Calculated properties

formula & space group & theory & remark & result \\
\hline
Al2SSe2 & C2/m & r²SCAN+D3(BJ) & - & hole mass (harmonic mean over directions) 1.020 m_e; energy relative to the Imm2 structure 39.69 meV/atom \\
ordered Sc0.25In0.5Al0.25N & Cmmm, No. 65 & PBEsol & doubtful & hole mass (harmonic mean over directions) 0.594 m_e \\
InWN3 & P21/m, No. 11 & MS0 & - & hole mass (harmonic mean over directions) 1.474 m_e \\
AgZnGaS3 & Cm & r2SCAN & doubtful & hole mass (harmonic mean over directions) 1.141 m_e \\
CsRbNaAlH6 & F-43m, No. 216 & PBEsol & - & hole mass (harmonic mean over directions) 0.991 m_e; shear modulus (Hill average) 20.33 GPa; Young's modulus (Hill average) 48.81 GPa; highest zone-centre vibration of the computed cell 1444 cm⁻¹; energy of mixing from Rb2NaAlH6 and Cs2NaAlH6 in the Fm-3m structure 3.009 meV/atom; Poisson's ratio (Hill average) 0.200 \\
Fr2MoCuI6 & Fm-3m, No. 225 & r2SCAN & not the ground state; doubtful & hole mass (harmonic mean over directions) 2.041 m_e \\
ScNbO4 & I41/a, No. 88 & PBEsol & - & hole mass (harmonic mean over directions) 1.695 m_e; energy relative to the P2/c structure 26.88 meV/atom \\
CaPdSb2O6 & R3, No. 146 & WC & - & hole mass (harmonic mean over directions) 3.438 m_e \\
ordered AlAs0.25P0.75 & P3m1, No. 156 & PBEsol & - & hole mass (harmonic mean over directions) 0.363 m_e; shear modulus (Hill average) 42.44 GPa; Young's modulus (Hill average) 108.8 GPa; elastic constant C11 146.0 GPa; elastic constant C12 58.32 GPa \\
MgGa2TeSe3 & P1, No. 1 & MS1 & - & hole mass (harmonic mean over directions) 0.440 m_e; energy of mixing from MgGa2Te4 and MgGa2Se4 in the I-4 structure 9.434 meV/atom \\
CsAlC2O6 & R-3 & PBEsol & doubtful & hole mass (harmonic mean over directions) 3.929 m_e \\
CsHHfF6 & P1, No. 1 & PBEsol & doubtful & hole mass (harmonic mean over directions) 6.643 m_e \\
ZnHgIn2F10 & P-1 & PBEsol & - & hole mass (harmonic mean over directions) 3.409 m_e; shear modulus (Hill average) 15.57 GPa; Young's modulus (Hill average) 40.75 GPa; highest zone-centre vibration of the computed cell 547.0 cm⁻¹; Poisson's ratio (Hill average) 0.308; longitudinal speed of sound in a polycrystal 3.195 km/s \\
Be2Si2Bi3Sb & C2 & r2SCAN & - & hole mass (harmonic mean over directions) 0.146 m_e; highest zone-centre vibration of the computed cell 480.2 cm⁻¹; energy of mixing from BeSiSb2 and BeSiBi2 in the I-42d structure 0.920 meV/atom \\
ordered Hg0.25Zn0.75S0.5Se0.5 & Pmm2, No. 25 & PBEsol & - & hole mass (harmonic mean over directions) 0.206 m_e; shear modulus (Hill average) 25.58 GPa; Young's modulus (Hill average) 68.09 GPa; Poisson's ratio (Hill average) 0.331; longitudinal speed of sound in a polycrystal 4.180 km/s \\
NaLiRaSnSe4 & I-4 & r²SCAN+D3(BJ) & - & hole mass (harmonic mean over directions) 1.146 m_e; highest zone-centre vibration of the computed cell 328.0 cm⁻¹; energy of mixing from Li2RaSnSe4 and Na2RaSnSe4 in the I-42m structure -9.515 meV/atom \\
Sc3In3BN7 & R3m, No. 160 & PBEsol & doubtful & hole mass (harmonic mean over directions) 0.476 m_e \\
NbPtGa & F-43m & MS-PBEl & doubtful & hole mass (harmonic mean over directions) 0.215 m_e \\
K3InCl6 & R-3 & r2SCAN & doubtful & hole mass (harmonic mean over directions) 5.263 m_e \\
Ge2Bi2S2Te3 & R3m, No. 160 & OFR2 & - & hole mass (harmonic mean over directions) 0.444 m_e \\
Hg3Al3Sb3SO2 & Cm, No. 8 & PBEsol & doubtful & hole mass (harmonic mean over directions) 0.261 m_e \\
In2NbVO8 & P2, No. 3 & LDA & doubtful & hole mass (harmonic mean over directions) 1.241 m_e \\
Cd2GeTe4 & I-4, No. 82 & r²SCAN+rVV10 & - & hole mass (harmonic mean over directions) 0.234 m_e \\
Ga3ScO6 & R-3, No. 148 & r²SCAN+D3(BJ) & - & hole mass (harmonic mean over directions) 1.817 m_e \\